First-principles data

With optB88-vdW//rev-vdW-DF2, we obtain for Mo-adatom-covered hexagonal MoSi2(10-11) (Si-terminated) (supercell area of 1.07 nm²) (remark: not checked against measurements; the surface itself rearranges; lies above a mixture of thinner and denser layers in rev-vdW-DF2) a mean formation energy per adsorbate (3.7 per nm², against Mo(s)) of 0.83 eV and a mean formation energy per adsorbate (5.6 per nm², against Mo(s)) of 0.76 eV.

Calculations on adsorbed layer of Si atoms on Ru(10-15) (supercell area of 1.35 nm²) with optB88-vdW//rev-vdW-DF2 (remark: the surface itself rearranges; at best metastable in rev-vdW-DF2) yield a mean formation energy per adsorbate (17.7 per nm², against SiH4(g) and H2(g)) of -0.83 eV.

Calculations on an adlayer of atomic Cl on Si-terminated ZrSi2(021) (axes c < a < b) (0.92 nm² cell) with rev-vdW-DF2 (remark: not checked against measurements; the surface itself rearranges; lies above a mixture of thinner and denser layers in rev-vdW-DF2) yield a mean formation energy per adsorbate (7.6 per nm², against Cl2(g)) of -2.10 eV.

Calculations on an adlayer of TiCp on N/Ti-terminated TiN(100) (1.34 nm² cell) with optB88-vdW//rev-vdW-DF2 (remark: not checked against measurements) yield a mean formation energy per adsorbate (0.7 per nm², against Ti(s), CH4(g) and H2(g)) of 5.05 eV, a mean formation energy per adsorbate (2.2 per nm², against Ti(s), CH4(g) and H2(g)) of 4.18 eV, a mean formation energy per adsorbate (3.7 per nm², against Ti(s), CH4(g) and H2(g)) of 4.35 eV and a mean formation energy per adsorbate (5.2 per nm², against Ti(s), CH4(g) and H2(g)) of 4.96 eV.

With rev-vdW-DF2, we obtain for an adlayer of MoCp on Si-terminated Mo3Si(110) (supercell area of 2.03 nm²) (remark: not checked against measurements) a mean formation energy per adsorbate (3.9 per nm², against Mo(s), CH4(g) and H2(g)) of 4.97 eV.

With r²SCAN+rVV10//rev-vdW-DF2, we obtain for an adlayer of atomic I on N-terminated ε-TaN(10-11) (1.12 nm² cell) (remark: not checked against measurements) a mean formation energy per adsorbate (6.3 per nm², against I2(g)) of -2.20 eV.

With r²SCAN+rVV10//rev-vdW-DF2, we obtain for atomic N adlayer on Co/Si-terminated CoSi(100) (supercell area of 1.17 nm²) (remark: not checked against measurements; the surface itself rearranges; at best metastable in rev-vdW-DF2; the energy of spin polarization is rev-vdW-DF2's; may be far too high, as forms that rebuild the surface were set aside; the slab's lower magnetic state isn't used) a mean formation energy per adsorbate (11.1 per nm², against N2(g)) of -0.03 eV.

With rev-vdW-DF2, we obtain for Al(CH3)-covered Al-terminated θ-CuAl2(001) (supercell area of 1.46 nm²) (remark: not checked against measurements; the surface itself rearranges; lies above a mixture of thinner and denser layers in rev-vdW-DF2) a mean formation energy per adsorbate (2.7 per nm², against Al(s), CH4(g) and H2(g)) of 0.17 eV and a mean formation energy per adsorbate (4.1 per nm², against Al(s), CH4(g) and H2(g)) of 0.16 eV.